r2SCAN run on Ti6Ta2Mo (P-3) (remark: metallic, and in good metals electrons carry most of the heat) finished: K/μ = 2.97, longitudinal sound velocity = 5.08 km/s, shear-wave speed cs = 2.45 km/s, average speed of sound = 2.76 km/s, T_Debye = 318 K, lower limit of lattice thermal conductivity = 0.84 W/m-K
r2SCAN run on LaMgZr2 (P4mm) (remark: metallic, and in good metals electrons carry most of the heat) finished: K/μ = 1.96, longitudinal sound velocity = 4.04 km/s, shear-wave speed cs = 2.23 km/s, average speed of sound = 2.48 km/s, T_Debye = 248 K, lower limit of lattice thermal conductivity = 0.53 W/m-K
r2SCAN run on IrPdGe2 (Pmn2_1) (remark: metallic, and in good metals electrons carry most of the heat) finished: K/μ = 2.08, longitudinal sound velocity = 4.88 km/s, shear-wave speed cs = 2.64 km/s, average speed of sound = 2.95 km/s, T_Debye = 350 K, lower limit of lattice thermal conductivity = 0.90 W/m-K
r2SCAN run on MnAu2Zn5 (I4/mmm) (remark: metallic, and in good metals electrons carry most of the heat) finished: K/μ = 2.76, longitudinal sound velocity = 3.83 km/s, shear-wave speed cs = 1.89 km/s, average speed of sound = 2.12 km/s, T_Debye = 257 K, lower limit of lattice thermal conductivity = 0.70 W/m-K